Q: What does HSE06 on r²SCAN geometries give for an O atom (bonded to 1 In, 1 Ga and 1 Zn; 2.29 Å from the defect) at interstitial H (charge -1; as a hydroxyl; nearest metals Ga at 2.4 Å, Ga at 2.5 Å, Zn at 2.5 Å, Ga at 2.8 Å and In at 2.8 Å) in amorphous InGaZnO4 (cooled at 3 K/ps) (remark: such values missed their lab check; a learned potential made the glass; the structure isn't a minimum in HSE06; metals trap two of the electrons, and in HSE06 such forms are almost never as stable as charge +1; includes a lasting rearrangement of the glass)?
A: The C_Q (e²qQ/h) of ¹⁷O is 5.99 MHz.